{"formula": "bixbyite In2O3", "sg": "No. 206", "case": "Co on the In site (Co_{In}), S6-symmetric In site, q = +1, 1 unpaired electron(s)", "xc": "PBEsol (partly with r²SCAN force constants) + T-matrix", "remark": "not checked against measurements; the defect's scattering is probably a little low; a charged defect's resonance can depend on the cell's size; leaves out scattering by the defect's spin or reorientation; the change in the bonds probably reaches beyond the atoms calculated; sensitive to a small gap between the defect's levels", "lowest resonance frequency in phonon scattering from the phase shifts, including broad resonances [THz]": 3.9}
{"formula": "baddeleyite-type HfO2", "case": "Li on the Hf site (Li_{Hf}), charge state -3", "xc": "PBEsol (partly with r²SCAN force constants) + T-matrix", "remark": "not checked against measurements; the defect's scattering is probably a little low; a charged defect's resonance can depend on the cell's size; the host's anharmonic force constants fit less well than usual; rough, as an atom is too loosely held to be harmonic", "lowest resonance frequency in phonon scattering from the phase shifts, including broad resonances [THz]": 4.4}
{"formula": "3C-SiC", "case": "W on the Si site (W_{Si}), +1 charge state with 1 unpaired e⁻", "xc": "HSE06 (partly with r²SCAN force constants) + T-matrix", "remark": "not checked against measurements; the defect's scattering is probably a little low; a charged defect's resonance can depend on the cell's size; leaves out scattering by the defect's spin or reorientation; from a small supercell, whose images affect the defect strongly; the force constants are rough", "lowest resonance frequency in phonon scattering from the phase shifts, including broad resonances [THz]": 3.4}
{"formula": "C", "sg": "No. 227", "case": "substitutional Mg impurity (Mg_{C}), +1 charge state with 3 unpaired e⁻", "xc": "r²SCAN + T-matrix", "remark": "not checked against measurements; leaves out scattering by the defect's spin or reorientation", "lowest resonance frequency in phonon scattering from the phase shifts, including broad resonances [THz]": 6.4}
{"formula": "wurtzite GaN", "sg": "No. 186", "case": "Au on the Ga site (Au_{Ga}), charge state -2", "xc": "PBEsol (partly with r²SCAN force constants) + T-matrix", "remark": "not checked against measurements; the defect's scattering is probably a little low; a charged defect's resonance can depend on the cell's size; from a small supercell, whose images affect the defect strongly; rough, as an atom is too loosely held to be harmonic", "lowest resonance frequency in phonon scattering from the phase shifts, including broad resonances [THz]": 1.1}
{"formula": "alpha-Al2O3", "sg": "R-3c", "case": "interstitial Fe, charge +2", "xc": "HSE06 (partly with r²SCAN force constants) + T-matrix", "remark": "not checked against measurements; the defect's scattering is probably a little low; a charged defect's resonance can depend on the cell's size", "lowest resonance frequency in phonon scattering from the phase shifts, including broad resonances [THz]": 7.3}
{"formula": "α-Ga2O3", "sg": "No. 167", "case": "As on the O site (As_{O}), charge state -1", "xc": "PBEsol (partly with r²SCAN force constants) + T-matrix", "remark": "not checked against measurements; the defect's scattering is probably a little low; a charged defect's resonance can depend on the cell's size", "lowest resonance frequency in phonon scattering from the phase shifts, including broad resonances [THz]": 1.9}
{"formula": "wurtzite AlN", "case": "C on the N site (C_{N}), charge state +5, C relaxed off-center, resembling an interstitial–vacancy pair", "xc": "r²SCAN + T-matrix", "remark": "not checked against measurements; the defect's scattering is probably a little low; a charged defect's resonance can depend on the cell's size", "lowest resonance frequency in phonon scattering from the phase shifts, including broad resonances [THz]": 5.1}
{"formula": "ZnInGaO4", "sg": "R3m", "case": "As on Ga's site, ordered model, charge +2", "xc": "r²SCAN + T-matrix", "remark": "not checked against measurements; the defect's scattering is probably a little low; a charged defect's resonance can depend on the cell's size; the real, disordered material conducts heat much less well", "lowest resonance frequency in phonon scattering from the phase shifts, including broad resonances [THz]": 5.0}
{"formula": "rock-salt MgO", "case": "Zr on the Mg site (Zr_{Mg}), +1 charge state with 1 unpaired e⁻", "xc": "HSE06 (partly with r²SCAN force constants) + T-matrix", "remark": "not checked against measurements; the defect's scattering is probably a little low; a charged defect's resonance can depend on the cell's size; leaves out scattering by the defect's spin or reorientation", "lowest resonance frequency in phonon scattering from the phase shifts, including broad resonances [THz]": 5.2}
{"formula": "zinc-blende GeSi", "case": "Au on the Ge site (Au_{Ge}), ordered model, q = +1", "xc": "r²SCAN + T-matrix", "remark": "not checked against measurements; rough, as its electronic state depends on the k-points; the real, disordered material conducts heat much less well", "lowest resonance frequency in phonon scattering from the phase shifts, including broad resonances [THz]": 1.2}
{"formula": "B1 N1", "sg": "No. 216", "case": "Ti on the B site (Ti_{B}), charge state +1", "xc": "r²SCAN + T-matrix", "remark": "not checked against measurements; the defect's scattering is probably a little low; a charged defect's resonance can depend on the cell's size", "lowest resonance frequency in phonon scattering from the phase shifts, including broad resonances [THz]": 6.7}